First-principles data

Q: What does rev-vdW-DF2 give for an ordered monolayer of the phosphonic acid C12H27O3P (R-PO(OH)2 → RPO3H* + ½ H2, R = dodecyl) on bare TiN(100) surface (3.2 molecules per square nanometre, with 2 in the computational cell) (remark: this kind of calculation missed its lab check; such tilts were far too large)?
A: The tail tilt ⟨θ⟩ from the surface normal is 56 degrees.

Q: What does LAK on r²SCAN geometries give for an O atom (neighbours Ga at 1.85 Å (which has 4 O), Zn at 1.96 Å (4 O), Zn at 2.06 Å (4 O), In at 2.27 Å (6 O); 2.86 Å from the defect) at an O vacancy (charge +2; the missing O was bonded to 1 In, 1 Ga and 2 Zn; nearest metals Zn at 2.4 Å, In at 2.4 Å, Zn at 2.6 Å, Ga at 2.8 Å and Ga at 3.6 Å) in amorphous In-Ga-Zn oxide (In:Ga:Zn = 1:1:2) (remark: such values missed their lab check; a learned potential made the glass; includes a lasting rearrangement of the glass)?
A: The nuclear quadrupole coupling constant C_Q of ¹⁷O is -2.15 MHz and the quadrupolar asymmetry is 0.68.

Task: estimate the PBE0-D3(BJ) result for the gas-phase reaction AlMe2Cl → AlMe2 + Cl (remark: not checked against measurements).
Answer: bond dissociation enthalpy (BDE) at 298 K 500.5 kJ/mol and entropy of reaction at 298 K and 1 bar 127 J/(mol K)

Task: estimate the ωB97M-V//r²SCAN+rVV10 with a CCSD(T) cluster correction result for the reaction O-H* + Sb(OEt)3 → O-Sb(OEt)2* + EtOH (first ligand exchange) on α-cristobalite SiO2(101) with 4.9 single silanols per nm² (1.63 nm² cell) (remark: not checked against measurements).
Answer: E_ads of the unreacted molecule (negative = bound) -1.31 eV, energy change on going from the separated reactants to the separated products -0.78 eV, reaction energy from separated reactants to adsorbed products, before desorption -1.60 eV and desorption energy E_des (gaseous product) 0.82 eV

Q: What does r²SCAN+rVV10 give for (001)-oriented polar orthorhombic Hf0.5Zr0.5O2 (space group Pca2_1) between short-circuited (110)-oriented tungsten electrodes (8 cation planes thick, ordered alloy, bcc W strained to fit the film, abrupt single-domain model, polarization counted from cubic fluorite, with Al in place of all the outermost cations and 1/2 O removed for each outermost cation at its top interface, polarized away from the top interface, at the interface that the polarization points toward) (remark: not checked against measurements)?
A: The density of atomic contacts across the interface between film-side O and electrode-side W is 8.8 per nm², the shortest O(film)–W(electrode) distance is 2.01 Å, the avg. contact length, film O to electrode W is 2.08 Å, the density of atomic contacts across the interface between film-side Zr and electrode-side W is 15.1 per nm², the shortest Zr(film)–W(electrode) distance is 2.84 Å and the avg. contact length, film Zr to electrode W is 3.28 Å.

Q: What does LAK on r²SCAN geometries give for the O atom (of those within 4 Å) whose 1s level changes most at an O vacancy holding one H (charge +1) in a-InGaZnO (In:Ga:Zn = 5:1:6) (remark: such values missed their lab check; a learned potential made the glass; some sites include a lasting rearrangement of the glass)?
A: The average absolute ¹⁷O quadrupole coupling constant C_Q for 12 sites is 2.80 MHz, the unsigned ¹⁷O QCC (C_Q), min. over 12 sites is 1.51 MHz, the highest absolute value of C_Q(¹⁷O) across 12 sites is 4.95 MHz and the 1σ spread in the magnitude of C_Q(¹⁷O) across 12 sites is 1.06 MHz.

Q: What does r²SCAN give for the Frank partial at the edge of an interstitial-type faulted loop in Si (Fd-3m, No. 227) (Burgers vector 1/3⟨111⟩, line along ⟨110⟩, fault plane (111), core structure: 5/7 ring, with every atom fourfold, dipole array with cores 19 Å apart) (remark: not checked against measurements)?
A: The minimum Si-Si bond length in the core is 2.26 Å and the upper limit of the silicon–silicon bond lengths at the core is 2.54 Å.

Task: estimate the scalar-relativistic CCSD(T) result for an isolated pair of neutral Zn and Hg atoms (lowest electronic state found, relative to the separate atoms) (remark: not checked against measurements).
Answer: energy relative to the separated atoms at R = 1.4 Å 34.96 eV, energy relative to the separated atoms at R = 1.5 Å 22.88 eV, energy relative to the separated atoms at R = 1.6 Å 15.05 eV, energy relative to the separated atoms at R = 1.8 Å 6.601 eV, energy relative to the separated atoms at R = 2 Å 2.945 eV and energy relative to the separated atoms at R = 2.2 Å 1.338 eV

Q: What does ωB97X-D3(BJ) give for gaseous C2F5CH=CH2⁻ (doublet, much stretched, anion of: 3,3,4,4,4-pentafluoro-1-butene) (remark: the ion is at best metastable)?
A: The lowest net atomic charge on F from Hirshfeld population analysis is -0.49 e, the max. Hirshfeld charge on one F atom is -0.08 e, the lowest Hirshfeld spin population on a single F atom is 0.00 and the highest fluorine atomic spin population (Hirshfeld) is 0.19.

Task: estimate the HSE06 (partly with r²SCAN force constants) + T-matrix and Boltzmann transport result for N on C's site in C (Fd-3m) (neutral, 1 unpaired electron, 1e20 defects/cm³) (remark: the same calculation in r2SCAN missed its lab check; leaves out scattering by the defect's spin or reorientation; from a small supercell, whose images affect the defect strongly).
Answer: mean phonon-defect scattering rate τ⁻¹ at 4 THz from the mass perturbation VM alone 0.0011 ns⁻¹, mean phonon-defect scattering rate τ⁻¹ at 6 THz from the mass perturbation VM alone 0.0060 ns⁻¹, mean phonon-defect scattering rate τ⁻¹ at 8 THz from the mass perturbation VM alone 0.021 ns⁻¹, mean phonon-defect scattering rate τ⁻¹ at 12 THz from the mass perturbation VM alone 0.14 ns⁻¹, mean phonon-defect scattering rate τ⁻¹ at 16 THz from the mass perturbation VM alone 0.76 ns⁻¹ and mean phonon-defect scattering rate τ⁻¹ at 24 THz from the mass perturbation VM alone 2.7 ns⁻¹

Task: estimate the r²SCAN-D4//ωB97X-D3(BJ) result for the gas-phase dissociation GeMe(NH2) → GeMe + NH2 (remark: not checked against measurements).
Answer: bond dissociation energy (BDE) at 0 K 3.65 eV

Q: What does r²SCAN give for Pd migration by the interstitial mechanism in monoclinic ZrO2 (P21/c) (path: the lowest for long-range travel within one plane, charge 0) (remark: not checked against measurements)?
A: The barrier height for migration is 2.38 eV, the pressure derivative of the migration barrier, dE_m/dP is 11.0 Å³, the strain derivative of the migration barrier for biaxial strain in the (001) plane (tensile positive) is -123 meV/% and the strain sensitivity of the diffusion (migration) barrier, ∂Em/∂ε, uniaxial stress along [100], tension positive is -34 meV/%.

Task: estimate the HSE result for the In vacancy in InGaZnO4 (P2/m, No. 10) (Ga and Zn ordered in rows, charge -2, spin 1/2, on the In site with 6 O at a mean 2.19 Å, about Cs symmetry, nucleus: O with 1 Zn at 2.02 Å and 2 In at 2.23 Å, with the most spin).
Answer: ¹⁷O principal hyperfine coupling constant (smallest in magnitude) 81.9 MHz, ¹⁷O principal hyperfine coupling constant (middle by magnitude) 82.8 MHz, ¹⁷O HFC principal value Aii (greatest in magnitude) -316 MHz and core correction A1c to the ¹⁷O Fermi-contact hyperfine coupling 114 MHz

Q: What does B3LYP-D4/C-PCM give for the first intermediate in the aqueous cleavage of the Si-N bond of Si(NH2)2F-NHSiH3 (a cluster model of silicon nitride) by water (6 further explicit waters, in pure water, associative path; at this point: adduct)?
A: The internuclear distance of the scissile Si–N bond to the leaving group is 1.735 Å, the Si–O bond distance (new bond) is 1.958 Å and the bond angle between the newly attached and departing groups is 88 degrees.

Q: What does r²SCAN on r²SCAN+rVV10 geometries give for a C atom (bonded to 2 H and 2 C) of intact adsorbed Si(nPr)(OMe)3 on hydroxylated m-HfO2(-111) with terminal and bridging OH coverages of 2.3 and 2.3 nm⁻² (θ = 0.76 nm⁻²)?
A: The ground-state Bader charge of C is 0.06 e, the Bader charge on C in the core-hole state, including the charge of the hole is -1.08 e and the adsorbate Bader electron gain in the core-hole state (overstates charge transfer) is 0.11.

Task: estimate the transition-state theory on optB88-vdW//r²SCAN+rVV10 result for tricarbonyl(trimethylenemethane)ruthenium adsorbed on a full inhibitor layer of methanethiol (bound by MeSH → CH3S* + ½ H2; 6.1 per nm²) on bare Cu(111) (1.48 nm² cell, gas at 10 Pa) (remark: not checked against measurements; with estimated vibrations).
Answer: log10 θ_mol,eq (fractional, non-reactive) at 250 °C -8.0